First-principles data

Q: What does HSE06 ΔSCF on r²SCAN+rVV10 geometries give for a C atom (in C4H13N2Zr; bonded to 3 H and N; C-N 1.44 Å) of the adsorbed product of the step O-Zr(NMe2)3* → O-ZrH(NMe2)2* + MeN=CH2 (earlier: Zr(NMe2)4 binds at O-H and loses NMe2 as HNMe2) on (101) face of alpha-cristobalite SiO₂ carrying 4.9 hydroxyls per square nanometre as single silanols (coverage 0.61 per nm²) (remark: not checked against measurements; the product may have lower forms)?
A: The core-electron binding-energy shift, C 1s, relative to C bonded to 3 H and N in Zr(NMe2)4 gas, averaged over 8 such sites is 0.54 eV.

Task: estimate the RPBE ΔSCF on r²SCAN+rVV10 geometries result for a C atom (in C6H5S; bonded to H and 2 C, and to Ru of the surface; C-C 1.41 to 1.44 Å, C-surface Ru 2.36 Å) of reacted PhSH (split into C6H5S (on O and Ru) and H (on Ru)) on O-precovered Ru(0001) (0.25 ML, hcp sites, 2×2) (coverage 0.99 per nm²) (remark: not checked against measurements; other products may be lower).
Answer: core-level C 1s binding-energy shift (relative to C bonded to H and 2 C in gaseous PhSH, C-C 1.39 to 1.40 Å, after adding the adsorbate-free surface's work function) -0.80 eV